First-principles data

DFT (PBEsol) run on Na2SnS2Te in Imm2 finished: ΔHf = -0.71 eV per atom
DFT (PBEsol) run on Bi2Mg2O8Sr in R-3, no. 148 finished: ΔHf = -1.66 eV per atom
LAK run on CoGeV in P-43m, no. 215 (remark: doubtful: it includes the strain energy of another functional's geometry) finished: ΔHf = 0.09 eV per atom
PET-OMAD-S (machine-learned potential) run on Ga5Al3NSb7 in Pmm2 finished: ΔHf = -0.06 eV per atom
rMS-RPBEl run on Au3GaSbBi in P21/m (remark: doubtful: it includes the strain energy of another functional's geometry) finished: ΔHf = -0.10 eV per atom
DFT (r2SCAN) run on Ta3NbW2C3 in P3m1 finished: ΔHf = -0.50 eV per atom
r2SCAN+D3(BJ) run on Mo3ReS7Se in P3m1, no. 156 finished: ΔHf = -0.86 eV per atom
DFT (r2SCAN) run on AsHf4N2S in P-6m2, no. 187 finished: ΔHf = -1.59 eV per atom